{"formula": "Sr4NiPd3Se8", "sg": "C2/m, #12", "xc": "PBEsol", "energy of mixing from SrPdSe2 and SrNiSe2 in the Cmcm structure [meV/atom]": 2.460}